First-principles data

PET-OMAD-S (machine-learned potential) predicts that rhombohedral GeTe (11$\bar{2}$0) (film thickness 8.3 Å) has a surface energy per unit area of 0.32 J/m^2.

EAM (force field) predicts that TiCoNi$_2$Al$_2$ (11$\bar{2}$0) in P3m1 (film thickness 8.2 Å) has a surface energy per unit area of 1.29 J/m^2.

DFT (PBEsol) gives the (010) surface of Si2P2S in Cmc21 (9.4 Å film) a surface energy per unit area of 0.74 J/m^2.

PBE+U gives the (0001) surface of Li2MnO2 in P-3m1 (5.2 Å film) (remark: doubtful: it includes the strain energy of another functional's geometry) a surface energy per unit area of 0.42 J/m^2.

DFT (PBE) predicts that YScInN$_3$ (11$\bar{2}$0) in P3m1 (film thickness 8.4 Å) has a surface energy per unit area of 1.97 J/m^2.

DFT (PBE) gives ZrTiN$_2$ (100) in Pmmn (film thickness 4.6 Å) a surface energy per unit area of 2.34 J/m^2.

r2SCAN meta-GGA gives Th$_2$SiGe (010) in Pmc2$_1$ (film thickness 5.9 Å) a surface energy per unit area of 1.45 J/m^2.

MACE-MPA-0 (machine-learned potential) gives the (100) surface of Ni2TlS2 in I4/mmm (5.6 Å film) a surface energy per unit area of 0.22 J/m^2.

DFT-LDA gives the (001) surface of HfGe2 in Cmcm (9.3 Å film) a surface energy per unit area of 1.48 J/m^2.

DFT (PBE) predicts that LiAg (001) in I4$_1$/amd (film thickness 7.5 Å) has a surface energy per unit area of 0.68 J/m^2.

PBEsol+D3(BJ) gives MgZn$_3$O$_4$ (11$\bar{2}$0) in P3m1 (film thickness 4.9 Å) (remark: doubtful: it includes the strain energy of another functional's geometry) a surface energy per unit area of 1.64 J/m^2.

DFT (PBE) predicts that MgCdZn$_2$O$_4$ (110) in Amm2 (film thickness 7.7 Å) has a surface energy per unit area of 1.04 J/m^2.

DFT-LDA predicts that the (100) surface of Zn5S4Te in I-4m2 (3.9 Å film) has a surface energy per unit area of 0.47 J/m^2.

rev-vdW-DF2 predicts that the (111) surface of cubic SrF2 in Fm-3m (6.8 Å film) (remark: doubtful: it includes the strain energy of another functional's geometry) has a surface energy per unit area of 0.47 J/m^2. In experiments on it, the surface energy is 0.42 J/m² (single crystal, (111) face, cleavage).

optB86b-vdW predicts that the (10-10) surface of Pd2In3 in P-3m1 (12.0 Å film) (remark: doubtful: it includes the strain energy of another functional's geometry) has a surface energy per unit area of 1.25 J/m^2.

PBE+D4 predicts that InAl$_4$P$_3$As$_2$ (010) in Cm (film thickness 6.0 Å) (remark: doubtful: it includes the strain energy of another functional's geometry) has a surface energy per unit area of 1.03 J/m^2.

LDA (VWN) gives fcc Ni (111) (film thickness 6.1 Å) (remark: doubtful: it includes the strain energy of another functional's geometry) a surface energy per unit area of 2.50 J/m^2. Experimentally, Ni (Fm-3m) has a mean surface energy of 2.28 J/m² (solid-vapor surface).

PET-OMAD-S (machine-learned potential) gives CuPt-ordered In$_2$AsSb (11$\bar{2}$0) (film thickness 8.9 Å) a surface energy per unit area of 0.43 J/m^2.

DFT (PBEsol) predicts that monoclinic CoGe (110) (film thickness 10.6 Å) has a surface energy per unit area of 1.81 J/m^2.

DFT (PBE) gives the (11-20) surface of B3BiAsSb in P3m1 (7.3 Å film) (remark: doubtful: it includes the strain energy of another functional's geometry) a surface energy per unit area of 0.89 J/m^2.

r2SCAN meta-GGA predicts that TiP-type ZrAs (11$\bar{2}$0) in P6$_3$/mmc (film thickness 5.7 Å) (remark: doubtful: it includes the strain energy of another functional's geometry) has a surface energy per unit area of 1.53 J/m^2.

DFT-LDA predicts that rock-salt MgS (001) in Fm$\bar{3}$m (film thickness 13.1 Å) (remark: doubtful: it includes the strain energy of another functional's geometry) has a surface energy per unit area of 0.60 J/m^2.

DFT (PBE) gives KAg$_3$Se$_2$ (110) in C2/m (film thickness 8.5 Å) a surface energy per unit area of 0.14 J/m^2.

DFT (PBEsol) gives CoNi$_2$ (0001) in P$\bar{3}$m1 (film thickness 12.0 Å) a surface energy per unit area of 2.22 J/m^2.

DFT (PBEsol) predicts that the (100) surface of InGa4As5 in I-4 (4.6 Å film) has a surface energy per unit area of 1.00 J/m^2.

CHGNet 0.3.0 (machine-learned potential) gives α-PbO2-type SnO$_2$ (001) in Pbcn (film thickness 7.9 Å) a surface energy per unit area of 1.05 J/m^2.

MACE-MPA-0+D3(BJ) (machine-learned potential) predicts that CdMg$_3$O$_4$ (010) in Cm (film thickness 8.4 Å) has a surface energy per unit area of 1.41 J/m^2.

DFT (PBEsol) predicts that LaAsTe (010) in Pnma (film thickness 6.2 Å) has a surface energy per unit area of 1.05 J/m^2.

PBEsol+D3 gives Ga$_3$P$_2$As (11$\bar{2}$0) in P3m1 (film thickness 7.8 Å) (remark: doubtful: it includes the strain energy of another functional's geometry) a surface energy per unit area of 0.95 J/m^2.

DFT (PBEsol) predicts that Cr$_3$Si (110) in Fm$\bar{3}$m (film thickness 4.0 Å) (remark: doubtful) has a surface energy per unit area of 2.65 J/m^2.

DFT (PBEsol) predicts that NbP (110) in I4$_1$md (film thickness 5.9 Å) has a surface energy per unit area of 2.48 J/m^2.

MACE-MPA-0 (machine-learned potential) predicts that the (11-20) surface of BiCu in P63/mmc (11.1 Å film) has a surface energy per unit area of 0.52 J/m^2.